crystal	symmetry	case	theory	remark	result
U2Sb3As	P-4m2	-	r²SCAN	-	V/N 26.5 A^3/atom
hexagonal Ti$_3$Cu$_2$Ge$_3$	P6$_3$/mcm	-	r²SCAN	-	V/N 15.1 A^3/atom
TmNiGe3	Cmmm	(100) surface, no spin	r²SCAN	-	surface formation energy 1.15 J/m^2
BeWO4	I-4	(100) surface, against: GaAs	HSE06, with the vacuum from r2SCAN+rVV10	-	IP (HSE06) 9.89 eV; electron affinity χ calculated with HSE06 3.62 eV
Au on Pd(100) at −2% strain, at 273 K and 0.0014 ML/s	-	-	PBE barriers and bonds in kinetic Monte Carlo	-	log10 of the island density in cm⁻² 12.46; uncovered seed fraction at 1 ML 2.77 %
tetragonal AlTaO$_4$	I4$_1$md	-	HSE	-	calculated energy band gap 4.31 eV
Rh2P	Fm-3m	(110) surface	r2SCAN+rVV10	-	surface formation energy 2.17 J/m^2
BeNiF6	P21/c	-	r2SCAN+rVV10	-	crystal density 3.71 g/cm^3; decomposition energy (negative if stable) 7 meV per atom; E$_{coh}$ 4.09 eV/atom
Rb2LiBi	P63/mmc	-	HSE06+D3	-	V/N 36.1 A^3/atom
Al$_3$GaP$_4$ on +1.4%-strained GaP (anion first)	-	-	VASP (LAK)	positive if it keeps its carrier in the second material	ΔE$_v$ 0.490 eV; conduction band offset (CBO) -0.221 eV
phosphorus complexed with beryllium in Al$_6$Ga$_{30}$N$_{36}$	-	-	HSE06 momentum matrix elements and transition energies	-	radiative C$_n$ 0.838 10⁻¹³ cm³/s
CsPt2Ge	R-3m	-	GGA-PBE	-	E$_f$ -0.30 eV/atom
TlScF4	C2/c	-	r2SCAN+rVV10	-	V/N 15.8 A^3/atom
monoclinic Ni$_6$Ge$_6$H	Cm	NM calculation	r²SCAN	-	crystal density 7.76 g/cm^3; E$_{coh}$ 4.27 eV/atom; electronic density of states at the Fermi level N(E$_F$) 0.319 per eV per atom
hexagonal AcS (10$\bar{1}$0)	P6$_3$/mmc	-	r2SCAN+rVV10	-	electron work function 3.14 eV
Au/Ag/Pd(111) surface	-	-	VASP (RPBE)	-	ε$_d$ -3.45 eV; lowest energy of exchange with the subsurface layer 0.10 eV; vertical distance of OH above the scaling line 0.07 eV; η(ORR) 0.952 V
tetragonal La$_2$Pd$_2$Pb	P4/mbm	-	r²SCAN	-	net magnetic moment μ 0.00 μB per atom
H|Si3|Br at −1.5% strain with 5×10¹² electrons per cm²	-	-	our DFT code (LDA, rigid bands)	-	Stark shift of the band gap -56 meV
orthorhombic Li$_2$TiTeO$_6$	Pnn2	-	r2SCAN+rVV10	-	V/N 10.3 A^3/atom
orthorhombic BiGaS$_3$	Ama2	-	optB86b-vdW	-	E$_f$ -0.53 eV/atom
monoclinic HgSeSO$_7$ (101)	P2$_1$	-	r²SCAN	-	ionisation energy I at the semilocal level 9.27 eV; semi-local DFT electron affinity (EA) 6.73 eV
CaCuAs	P63/mmc	-	r2SCAN+rVV10	-	net magnetic moment μ 0.00 μB per atom
Pb8Zn3F22	P1	-	r²SCAN	-	net magnetic moment μ 0.00 μB per atom
monoclinic Zn$_3$PI$_3$	Pm	-	the study of doping limits (r2SCAN+rVV10, against HSE06's band edges)	-	p-type doping limit above the VBM 0.57 eV; n-type pinning energy below the CBM 0.56 eV; min(n-type doping limit below CBM, p-type doping limit above VBM) 0.56 eV